{"formula": "MoCl5(ads) → MoCl4(ads) + Cl(ads) on tetragonal MoSi2(112) (Si termination, Cl precoverage 6.5 nm⁻²)", "case": "1.24 nm² cell", "xc": "rev-vdW-DF2", "remark": "the barrier may be far too high, as the path may not begin at the reactant's lowest pose; the saddle has no imaginary mode on a rigid slab; the surface itself rearranges; the layer rearranges into a higher form than its reference, and a lower one may exist; may include a further rebuilding of the surface; the saddle is mainly another motion than the bond's breaking; further bonds break past the saddle", "transition-state Mo–Cl bond length for the bond being broken [angstrom]": 3.84, "q_Bader(ads) at the TS [e]": -2.02, "ΔZPE‡ (forward) [eV]": 0.02}
{"formula": "Cl dissociation step Mo((CH3)3CN)2Cl2* → Mo((CH3)3CN)2Cl* + Cl* on molybdenum(110) at an H precoverage of 11.4 nm⁻²", "case": "1.75 nm² cell", "xc": "rev-vdW-DF2", "remark": "the barrier may be too high, as the path starts above the reactants' lowest state", "transition-state Mo–Cl bond length for the bond being broken [angstrom]": 3.18, "magnitude of the imaginary frequency at the transition state in the rigid-slab approximation [1/cm]": 59, "q_Bader(ads) at the TS [e]": -1.66, "ΔZPE‡ (forward) [eV]": -0.02}